Experiment gives WO3 (P21/c) an electron mass of 0.9 m_e (298 K, approximate value). At the DFT-r2SCAN level, tetragonal WO3 (P4/ncc) shows a CBM effective mass of 0.32 mₑ.

At the DFT-r2SCAN level, monoclinic Ag1 F9 Mg2 Tl3 (C2/m, No. 12) shows a CBM effective mass of 18.00 mₑ.

According to r2SCAN+rVV10, monoclinic C8H6ClNO (P21/c, No. 14) has a CBM effective mass of 2.90 mₑ.

At the DFT-r2SCAN level, chloromenite (Cu9O2(SeO3)4Cl6) shows a CBM effective mass of 2.30 mₑ.

At the r2SCAN+rVV10 level, monoclinic Mn1 P2 S6 (C2, No. 5) shows a CBM effective mass of 3.50 mₑ.

According to r2SCAN+rVV10, Rb3CuS2 (R-3c) has a CBM effective mass of 0.44 mₑ.

At the DFT-r2SCAN level, trigonal Na14 S9 Zn2 (P-3, No. 147) shows a CBM effective mass of 0.31 mₑ.

According to DFT-r2SCAN, triclinic Ba3 Nb1 O6 (P1, No. 1) has a CBM effective mass of 8.30 mₑ.

At the r2SCAN+rVV10 level, orthorhombic C7H5Cl2NO2 (P212121, No. 19) shows a CBM effective mass of 8.60 mₑ.

At the DFT-r2SCAN level, monoclinic Mg5 O6 Zn1 (C2/m, No. 12) shows a CBM effective mass of 0.36 mₑ.

At the r2SCAN+rVV10 level, monoclinic Se5 Sr6 (C2/m, No. 12) shows a CBM effective mass of 0.56 mₑ.

At the r2SCAN+rVV10 level, monoclinic Br6 Cs1 Cu1 Zr1 (C2, No. 5) shows a CBM effective mass of 3.90 mₑ.

At the r2SCAN+rVV10 level, FrDyTe4 (P4/nbm) shows a CBM effective mass of 0.60 mₑ.

At the DFT-r2SCAN level, tetragonal Cd2 In1 Na1 O4 (I-42m, No. 121) shows a CBM effective mass of 0.22 mₑ.

According to DFT-r2SCAN, Sr2HgIrO6 (R-3) has a CBM effective mass of 1.10 mₑ.

According to DFT-r2SCAN, tetragonal Cu1 In1 S8 V4 (I-4m2, No. 119) has a CBM effective mass of 4.00 mₑ.

According to r2SCAN+rVV10, triclinic Br8 Li2 Pb1 Pu1 (P-1, No. 2) has a CBM effective mass of 13.00 mₑ.

According to DFT-r2SCAN, monoclinic La2 Na1 O6 Ru1 (P21/c, No. 14) has a CBM effective mass of 4.30 mₑ.

At the r2SCAN+U level, orthorhombic Br8 Cr1 Li5 (Cmmm, No. 65) shows a CBM effective mass of 3.20 mₑ.

At the DFT-r2SCAN level, rhombohedral lead(II) titanate (R-3c, No. 167) shows a CBM effective mass of 0.77 mₑ.

According to r2SCAN+rVV10, tetragonal barium diselenide (I4/mmm, No. 139) has a CBM effective mass of 0.94 mₑ.

At the r2SCAN+rVV10 level, triclinic C28H28N2O8 (P-1, No. 2) shows a CBM effective mass of 16.00 mₑ.

At the DFT-r2SCAN level, rhombohedral Cr3 Ga1 Se8 Ti1 (R3m, No. 160) shows a CBM effective mass of 0.51 mₑ.

At the r2SCAN+rVV10 level, monoclinic CaSeO4·2H2O (C2/c, No. 15) shows a CBM effective mass of 0.64 mₑ.